Simulation summary

H2Ti6O13 (C2/m), neutral O vacancy (site 4 of 7), 42-atom cell, from the pure elements
functional: DFT-PBEsol
ΔEf: 5.30 eV

monoclinic BaAu3Si (C2/m), neutral Si-on-Au antisite (SiAu) (8-fold site), supercell size: 30 atoms, reference: pure elements
functional: BEEF-vdW
remark: doubtful: it includes the strain energy of another functional's geometry
ΔEf: 1.22 eV

orthorhombic LaHfCo10 (Pmmm), neutral La self-interstitial (La(i)), supercell size: 24 atoms, reference: pure elements
functional: r2SCAN+rVV10
remark: doubtful: it includes the strain energy of another functional's geometry
ΔEf: 4.09 eV

tetragonal Ba3PtO4 (I4/mmm), neutral Pt vacancy (VPt), supercell size: 32 atoms, reference: pure elements
functional: DFT-r2SCAN
ΔEf: 2.19 eV

Fe3Al (Fm-3m), neutral H interstitial, 32-atom cell, Al-rich
functional: PET-OMat-S (machine-learned potential)
ΔEf: 0.35 eV

Sc7NiI12 (R-3), neutral I-on-Sc antisite (6-fold site), 40-atom cell, from the pure elements
functional: DFT-HSE06
remark: doubtful: it includes the strain energy of another functional's geometry
ΔEf: 2.21 eV

TlAlF4 (C2/c), neutral F vacancy (1-fold site), 24-atom cell, from the pure elements
functional: DFT-PBEsol
ΔEf: 5.52 eV

BaIr2PdGa4 (R-3m), neutral Pd vacancy, 32-atom cell, from the pure elements
functional: DFT-HSE06
remark: doubtful: it includes the strain energy of another functional's geometry
ΔEf: 1.13 eV

Mg4Au3Bi (R-3m), neutral Au vacancy (7-fold site), 32-atom cell, from the pure elements
functional: DFT-HSE06
remark: doubtful: it includes the strain energy of another functional's geometry
ΔEf: 0.78 eV

CeIrAlH2 (P63/mmc), neutral H vacancy, 30-atom cell, from the pure elements
functional: DFT-PBEsol
ΔEf: 0.86 eV

Hf2ZrFe9 (R-3m), neutral Fe vacancy (site 2 of 3), 36-atom cell, from the pure elements
functional: DFT-PBEsol
ΔEf: 1.87 eV

Zn8SSeTe6 (Pmm2), neutral Te vacancy (site 2 of 3), 32-atom cell, from the pure elements
functional: DFT-PBEsol
ΔEf: 2.91 eV

MnHfAs2O8 (I-4m2), neutral Mn-on-As antisite (site 2 of 2), 36-atom cell, from the pure elements
functional: r2SCAN+rVV10
remark: not the ground state
ΔEf: -0.48 eV

KAgRuF6 (P312), neutral K interstitial, 27-atom cell, from the pure elements
functional: MACE-MPA-0+D3(BJ) (machine-learned potential)
ΔEf: -3.35 eV

monoclinic Al3PSb2 (Pm), neutral interstitial O (O(i)), supercell size: 48 atoms, reference: pure elements
functional: DFT-PBEsol
ΔEf: -2.61 eV

Ca3Zn (Cmcm), neutral Ca vacancy (6-fold site), 24-atom cell, Ca-rich
functional: PET-OMat-S (machine-learned potential)
ΔEf: 1.16 eV

orthorhombic TaNbCu2Al2 (Amm2), neutral Cu-on-Al antisite (CuAl) (next to 2 Al, 4 Cu, 3 Nb and 3 Ta), supercell size: 36 atoms, reference: pure elements
functional: r2SCAN+D3(BJ)+SOC
ΔEf: 1.29 eV

monoclinic Ag3In5Sn (Cm), neutral In vacancy (VIn) (site 2 of 5), supercell size: 27 atoms, reference: pure elements
functional: MACE-MPA-0 (machine-learned potential)
ΔEf: 0.47 eV

triclinic Au10Zn2Bi (P-1), neutral Zn vacancy (VZn), supercell size: 26 atoms, reference: pure elements
functional: DFT-HSE06
remark: doubtful: it includes the strain energy of another functional's geometry
ΔEf: 0.93 eV

tetragonal GeSiO4 (P-421m), neutral Ge-on-Si antisite (GeSi), supercell size: 24 atoms, reference: pure elements
functional: LAK
remark: doubtful: it includes the strain energy of another functional's geometry
ΔEf: 3.22 eV

Zr2ZnSi (Amm2), neutral Zr vacancy (next to 4 Si and 3 Zn), 28-atom cell, from the pure elements
functional: DFT-PBEsol
ΔEf: 4.41 eV

tetragonal RbNiC2N2Br (I4/mmm), neutral Rb vacancy (VRb), supercell size: 28 atoms, reference: pure elements
functional: r2SCAN+rVV10
ΔEf: 4.25 eV

orthorhombic AuCu4 (Immm), neutral Cu vacancy (VCu) (next to 1 Au and 11 Cu), 35-atom simulation cell, Cu-rich chemical potentials
functional: PET-OMAD-S (machine-learned potential)
ΔEf: 1.19 eV

monoclinic Ca2AgGa5 (P21/m), neutral Ag vacancy (VAg), supercell size: 32 atoms, reference: pure elements
functional: DFT-HSE06
remark: doubtful: it includes the strain energy of another functional's geometry
ΔEf: 0.79 eV